DFT results

- Pb3Ge5 (P3m1): PBEsol a-axis length 3.951 Å, cell parameter along the c axis 16.68 Å, volumetric mass density 7.255 g/cm³, mean nearest-neighbour distance 2.571 Å
- HfMoN2 (P-3m1), +3% biaxial strain in the (0001) plane: PBE a-axis length 3.050 Å, cell parameter along the c axis 5.704 Å, volumetric mass density 10.93 g/cm³, mean nearest-neighbour distance 2.260 Å, minimum distance from N to its nearest neighbors 2.254 Å, largest N–ligand distance in the first coordination shell 2.278 Å
- intermetallic Ti₂VCu₃ (P3m1), at p = 15 GPa: PBEsol a-axis length 2.538 Å, cell parameter along the c axis 13.11 Å, volumetric mass density 7.660 g/cm³, mean nearest-neighbour distance 2.521 Å, mean bond length between the V site and its 12 nearest neighbours 2.602 Å
- rutile-type WO₂, (110)-plane biaxial strain: -2%: PBEsol a-axis length 4.918 Å, cell parameter along the c axis 2.617 Å, volumetric mass density 11.33 g/cm³, mean nearest-neighbour distance 1.943 Å, minimum distance from O to its nearest neighbors 1.920 Å, largest O–ligand distance in the first coordination shell 2.033 Å; vs experiment: unstrained WO2 (monoclinic, P21/c): density = 10.8 g/cm³ (298 K)
- ruthenium cobalt silicide RuCo₃Si₈ (R3̄m): r²SCAN a-axis length 3.755 Å, cell parameter along the c axis 38.53 Å, volumetric mass density 5.321 g/cm³, mean nearest-neighbour distance 2.290 Å, minimum distance from Co to its nearest neighbors 2.234 Å, largest Co–ligand distance in the first coordination shell 2.314 Å
- barium tin oxide BaSnO₃ (Imma), initial structure: Imma: PBEsol a-axis length 5.831 Å, lattice constant b 8.247 Å, cell parameter along the c axis 5.831 Å, volumetric mass density 7.202 g/cm³, mean nearest-neighbour distance 2.230 Å, shortest distance between tin and a neighbouring atom 2.062 Å; vs experiment: BaSnO3 (Pm-3m): density = 7.238 g/cm³
- magnesium zinc oxide MgZn₆O₇ (Imm2), (001)-plane biaxial strain: +1%: PBE a-axis length 3.308 Å, lattice constant b 23.12 Å, cell parameter along the c axis 4.544 Å, volumetric mass density 5.049 g/cm³, mean nearest-neighbour distance 2.001 Å, minimum distance from Mg to its nearest neighbors 1.984 Å
- beta-V₂Zn₂O₇, at p = 3 GPa: PBE a-axis length 6.561 Å, lattice constant b 8.509 Å, cell parameter along the c axis 5.007 Å, volumetric mass density 4.235 g/cm³, mean nearest-neighbour distance 1.774 Å